In3ZnAg4La2 (Amm2, #38) / HSE / volume per atom 24.0 Å³ per atom
Hf2CO (P4/mmm) / r2SCAN+rVV10 / volume per atom 11.8 Å³ per atom
IrSc2Mg (Fm-3m, #225) / optB88-vdW / average DOS within approximately ±0.2 eV of the Fermi level 0.758 states/eV per atom / ⟨v_F⟩ 3.256 10⁵ m/s
Rh3Ti (Pm-3m, #221), -1.5% uniaxial strain parallel to [001] / WC / average DOS within approximately ±0.2 eV of the Fermi level 0.928 states/eV per atom / ⟨v_F⟩ 4.034 10⁵ m/s
MoTa2 (P4/mmm, #123) / HSE / calculated band gap 0.00 eV
VW2B4 (Immm, #71) / HSE (remark: without LO-TO splitting) / ω_max(Γ) 939 cm⁻¹
zinc-blende ZnSe (F-43m) / HSE / calculated minimum direct band gap 2.366 eV [experiment: band gap = 2.67 eV (zincblende)]
gamma-TiAl (P4/mmm) / GGA-PBEsol (remark: without LO-TO splitting) / ω_max(Γ) 311 cm⁻¹
GaPd2Mg2 (Immm, #71) / BEEF-vdW / formation energy per atom -0.59 eV atom⁻¹
SnGaZr4C2 (P-6m2, #187) / PET-OMAD-S (machine-learned potential) / lowest optical phonon frequency at Γ (imaginary shown as negative) 65.46 cm⁻¹
SnScO2 (C2/m, #12) / HSE / volume per atom 14.8 Å³ per atom
Pt2YSc (Amm2, #38) / r²SCAN / volume per atom 20.4 Å³ per atom
GaNbF6 (P312, #149) / r²SCAN (remark: doubtful: it relaxed to a cell whose proportions differ from the given one's by over 8%) / Θ_D (elastic) 130.0 K
Co4RuWSi4 (Cmmm) / r2SCAN+rVV10 / formation energy per atom -0.05 eV atom⁻¹
Zn2GeTe4 (I-42m, #121), +1.5% uniaxial strain parallel to [100] / WC / total energy per atom referenced to zero strain 0.626 meV per atom / tension-positive uniaxial stress 0.492 GPa
Cd3Zn2S4Se (R3m), -0.5% uniaxial strain along [11-20] / BEEF-vdW / total energy per atom referenced to zero strain 0.149 meV per atom / tension-positive uniaxial stress -0.268 GPa
NbTaZn4N6 (Cm, #8) / AM05 / formation energy per atom -0.64 eV atom⁻¹
MAX-phase GaNb2C, (10-10) in-plane biaxial strain of +1.6% / CHGNet 0.3.0 (machine-learned potential) / lowest optical phonon frequency at Γ (imaginary shown as negative) 28.13 cm⁻¹
SnMgF6 (C2/m, #12) / r²SCAN / electron effective mass m* 0.66 m0
Cu4Si2S4TeSe (Cm, #8) / HSE / calculated band gap 1.49 eV
TiWSi (P4/nmm) / HISS / lowest optical phonon frequency at Γ (imaginary shown as negative) 81.88 cm⁻¹
Zn3VNb2Ti6 (Cmmm, #65), (001) in-plane biaxial strain of -2.4% / r²SCAN / lowest optical phonon frequency at Γ (imaginary shown as negative) 18.23 cm⁻¹
Fe4W (Fmmm, #69) / HSE / volume per atom 13.1 Å³ per atom
PtNi2Cu3 (P-6m2) / MACE-MPA-0 (machine-learned potential) / lowest optical phonon frequency at Γ (imaginary shown as negative) 45.21 cm⁻¹